Calculations on a Si atom (in C4H11O2Si; bonded to 2 O and C, and to O of the surface) of the adsorbed product of the step O-Si(nPr)(OMe)2* + H2O → O-Si(nPr)(OH)(OMe)* + MeOH (earlier: Si(nPr)(OMe)3 binds at O-H and loses OMe as MeOH) on α-cristobalite SiO2(101) slab with single (Q3) silanols at a coverage of 4.9 nm⁻² (areal coverage of 0.61 per square nanometer) with HSE06 ΔSCF on r2SCAN+rVV10 geometries (remark: not checked against measurements; the product may have lower forms) yield a core-level Si 2p3/2 binding-energy shift (relative to Si bonded to 3 O and C in gaseous Si(nPr)(OMe)3) of 0.65 eV.